Simulation summary

| Compound | Space group | Functional | Hole mass (harmonic mean over directions) [m_e] |
|---|---|---|---|
| tetragonal ordered Mg0.25Hg0.25Zn0.5S | P-4m2 | TASK | 0.602 |